DFT results

1. aqueous oxidation of the Ge-Si bond of GeH-Si at a corner of a ten-atom cage cut from silicon and capped with H, as on a (111) face, with Si elsewhere (a cluster model of SiGe) by HO2⁻, 3 more waters included explicitly, 1 mol dm⁻³ etchant, oxidation proceeds stepwise: ωB97M-V/SMD//B3LYP-D4 (remark: this method missed its lab check; the change with temperature is unreliable; ωB97M-V's barriers for Ge and SiGe are far above those from measured etch rates) Gibbs free energy barrier at 80 °C (largest rise from the reactants or any preceding minimum) 53.2 kJ/mol, log10 of the Eyring rate constant per bond (s⁻¹) at 80 °C and 1 M etchant 5.0